Calculated properties

compound & space group & system & theory & result \\
\hline
AlCuNiZr & P-6m2, #187 & - & EAM (force field) & frequency of the lowest Γ-point optical mode (negative values denote imaginary frequencies) 88.94 cm-1 \\
Au2ReTi3 & P4/mmm, #123 & - & DFT-PBEsol & frequency of the lowest Γ-point optical mode (negative values denote imaginary frequencies) 63.94 cm-1 \\
barium fluorosilicate (BaSiF6) & R-3, #148 & - & r2SCAN+D3(BJ)-ATM & frequency of the lowest Γ-point optical mode (negative values denote imaginary frequencies) 62.43 cm-1; mean clamped-ion dielectric constant 2.133; isotropically averaged refractive index n(λ → ∞) 1.460; optical anisotropy Δn (n_e − n_o) -0.009 \\
RhRuCa2Ge2 & P-4m2, #115 & - & PET-OMat-S (machine-learned potential) & frequency of the lowest Γ-point optical mode (negative values denote imaginary frequencies) 130.2 cm-1 \\
ordered Zn0.25Cd0.75S0.25Se0.5Te0.25 & Cm, #8 & uniaxial strain ∥ [010]: +3% & DFT-r2SCAN & frequency of the lowest Γ-point optical mode (negative values denote imaginary frequencies) 34.17 cm-1 \\
Ga4V2Hf & I4/mmm, #139 & - & DFT-PBEsol & frequency of the lowest Γ-point optical mode (negative values denote imaginary frequencies) 99.36 cm-1 \\
ZrCuGe & I4/mmm, #139 & - & DFT-PBEsol & frequency of the lowest Γ-point optical mode (negative values denote imaginary frequencies) 115.8 cm-1; phonon resistivity ρ_ph perpendicular to c at T = 300 K 12.49 micro-ohm cm; c-axis ρ_e-ph at 300 K 15.04 micro-ohm cm; λ_ep 0.176; 300 K electron mean free path 14.47 nm \\
PtPd2Si4 & R-3m & at 3 GPa & DFT-PBEsol & frequency of the lowest Γ-point optical mode (negative values denote imaginary frequencies) 21.39 cm-1 \\